First-principles data

Ba$_2$AuSe (#63), point defect $\mathrm{I_{Se}}$, 1/8 substitution by r2SCAN -> D(E) averaged from about 0.4 eV below to about 0.4 eV above E$_F$ 0.603 states/eV per atom
Y$_3$InS (#63) by r2SCAN+SOC -> D(E) averaged from about 0.4 eV below to about 0.4 eV above E$_F$ 0.699 states/eV per atom
PtInF$_6$ (#2), point defect $\mathrm{V_{F}}^{×}$ (site 2 of 3), cell size N$_{atoms}$ = 32 by r2SCAN (remark: doubtful: the average over energy may be far from the value at the Fermi level itself, and can even change the other way) -> D(E) averaged from about 0.4 eV below to about 0.4 eV above E$_F$ 0.197 states/eV per atom
Sn$_3$Si$_4$C$_3$ (#1), point defect $\mathrm{V_{C}}^{×}$ (site 3 of 3), cell size N$_{atoms}$ = 30 by r2SCAN -> D(E) averaged from about 0.4 eV below to about 0.4 eV above E$_F$ 0.241 states/eV per atom